DFT results

Formula & System & Method & Remark & Result \\
\hline
C-substituted SiGe (F-43m, 3.7% C occupancy on the Ge site, 8.7×10²⁰ cm⁻³) & ordered alloy, periodic array of neutral dopants, at the undoped r2SCAN lattice, no spin-orbit coupling & HSE06 on r2SCAN geometries & not checked against measurements & rms electron–impurity matrix element times supercell volume at momentum transfer 1.07 Å⁻¹, 0.12 eV from the band edge 43 eV Å³ \\
InGaZnO4 (R3m) with [Si_In] = 4.9×10²⁰ cm⁻³ (4% of all In sites) & crystal with Ga and Zn in separate layers, periodic array of neutral dopants, at the undoped r2SCAN lattice, no spin-orbit coupling & LAK on r2SCAN geometries & not checked against measurements & rms electron–impurity matrix element times supercell volume at momentum transfer 0.50 Å⁻¹, 0.80 eV from the band edge 29 eV Å³ \\
4H-SiC:Ge (P63mc, [Ge] = 1.3×10²¹ cm⁻³, 2.78% of C sites) & periodic array of neutral dopants, site beside 4 Si (quasi-cubic), at the undoped r2SCAN lattice, site symmetry 3m, no spin-orbit coupling & HSE06 on r2SCAN geometries & not checked against measurements; another form is close in energy, and other methods may prefer it & rms electron–impurity matrix element times supercell volume at momentum transfer 0.79 Å⁻¹, 0.40 eV from the band edge 6 eV Å³ \\
B-doped ZnO (P63mc, 2.78% of Zn sites substituted, 1.2×10²¹ cm⁻³) & periodic array of neutral dopants, at the undoped r2SCAN lattice, no spin-orbit coupling & LAK on r2SCAN geometries & not checked against measurements & rms electron–impurity matrix element times supercell volume at momentum transfer 0.60 Å⁻¹, 1.05 eV from the band edge 50 eV Å³ \\
R3m-phase InGaZnO4 doped on the In site at Si/(Si + In) = 25 at.% (3.1×10²¹ Si atoms/cm³) & crystal with Ga and Zn in separate layers, periodic array of neutral dopants, at the undoped r2SCAN lattice, no spin-orbit coupling & r2SCAN & not checked against measurements & rms electron–impurity matrix element times supercell volume at momentum transfer 1.12 Å⁻¹, 2.69 eV from the band edge 13 eV Å³ \\
Te-substituted GaAs (F-43m, 3.7% Te occupancy on the As site, 8.1×10²⁰ cm⁻³) & periodic array of neutral dopants, at the undoped r2SCAN lattice, no spin-orbit coupling & TASK on r2SCAN geometries & not checked against measurements & rms electron–impurity matrix element times supercell volume at momentum transfer 0.64 Å⁻¹, 0.49 eV from the band edge 20 eV Å³ \\
SnO2 (P42/mnm) with a substitutional fluorine concentration of 1.7×10²¹ cm⁻³ (3.12% of the oxygen positions) & periodic array of neutral dopants, at the undoped r2SCAN lattice, no spin-orbit coupling & HSE06 on r2SCAN geometries & not checked against measurements & rms electron–impurity matrix element times supercell volume at momentum transfer 0.82 Å⁻¹, 1.90 eV from the band edge 36 eV Å³ \\
Nb-doped SnO2 (P42/mnm, 2.08% of Sn sites substituted, 5.7×10²⁰ cm⁻³) & periodic array of neutral dopants, at the undoped r2SCAN lattice, no spin-orbit coupling & r2SCAN & not checked against measurements; dopant states pin the Fermi level, so the carrier count is an estimate & rms electron–impurity matrix element times supercell volume at momentum transfer 0.57 Å⁻¹, 1.07 eV from the band edge 51 eV Å³ \\
Mo-doped SnO2 (P42/mnm, 2.08% of Sn sites substituted, 5.7×10²⁰ cm⁻³) & periodic array of neutral dopants, at the undoped r2SCAN lattice, no spin-orbit coupling & r2SCAN & not checked against measurements; dopant states pin the Fermi level, so the carrier count is an estimate & rms electron–impurity matrix element times supercell volume at momentum transfer 0.57 Å⁻¹, 1.07 eV from the band edge 76 eV Å³ \\
R3m-phase InGaZnO4 doped on the Zn site at Ti/(Ti + Zn) = 25 at.% (3.1×10²¹ Ti atoms/cm³) & crystal with Ga and Zn in separate layers, periodic array of neutral dopants, at the undoped r2SCAN lattice, no spin-orbit coupling & LAK on r2SCAN geometries & not checked against measurements; dopant states pin the Fermi level, so the carrier count is an estimate & rms electron–impurity matrix element times supercell volume at momentum transfer 1.12 Å⁻¹, 2.69 eV from the band edge 8 eV Å³ \\
4H-SiC:Ge (P63mc, 1.56% of C sites, [Ge] = 7.6×10²⁰ cm⁻³) & periodic array of neutral dopants, site beside 4 Si (quasi-cubic), at the undoped r2SCAN lattice, site symmetry 3m, no spin-orbit coupling & TASK on r2SCAN geometries & not checked against measurements; another form is close in energy, and other methods may prefer it & rms electron–impurity matrix element times supercell volume at momentum transfer 1.18 Å⁻¹, 0.00 eV from the band edge 17 eV Å³ \\
Bi-substituted InP (F-43m, 1.56% Bi occupancy on the P site, 3.1×10²⁰ cm⁻³) & periodic array of neutral dopants, at the undoped r2SCAN+rVV10 lattice, no spin-orbit coupling & TASK on r2SCAN geometries & not checked against measurements & rms electron–impurity matrix element times supercell volume at momentum transfer 0.93 Å⁻¹, 0.88 eV from the band edge 47 eV Å³ \\
SnO2 (P42/mnm) with a substitutional zirconium concentration of 1.7×10²¹ cm⁻³ (6.25% of the tin positions) & periodic array of neutral dopants, at the undoped r2SCAN lattice, no spin-orbit coupling & LAK on r2SCAN geometries & not checked against measurements & rms electron–impurity matrix element times supercell volume at momentum transfer 0.82 Å⁻¹, 1.90 eV from the band edge 47 eV Å³ \\
4H-SiC (P63mc) with N on 1.56% of the C sites (7.6×10²⁰ cm⁻³) & periodic array of neutral dopants, site beside 4 Si (quasi-cubic), at the undoped r2SCAN lattice, site symmetry 3m, no spin-orbit coupling & r2SCAN & not checked against measurements; another form is close in energy, and other methods may prefer it & rms electron–impurity matrix element times supercell volume at momentum transfer 1.18 Å⁻¹, 0.00 eV from the band edge 100 eV Å³ \\
chlorine-doped β-Ga2O3 (C2/m) at a doping level of 6.3×10²⁰ cm⁻³ (1.11% of the oxygen sites) & periodic array of neutral dopants, site beside 3 Ga (1 of them tetrahedral), at the undoped r2SCAN lattice, no spin-orbit coupling & LAK on r2SCAN geometries & not checked against measurements & rms electron–impurity matrix element times supercell volume at momentum transfer 0.56 Å⁻¹, 0.92 eV from the band edge 31 eV Å³ \\
P-4m2 phase of Si3Ge with arsenic substituted for 2.08% of its silicon atoms (7.5×10²⁰ dopants per cm³) & ordered alloy, periodic array of neutral dopants, site beside 2 Si and 2 Ge, at the undoped r2SCAN lattice, site symmetry mm2, no spin-orbit coupling & r2SCAN & not checked against measurements; another form is close in energy, and other methods may prefer it & rms electron–impurity matrix element times supercell volume at momentum transfer 0.57 Å⁻¹, 0.21 eV from the band edge 17 eV Å³ \\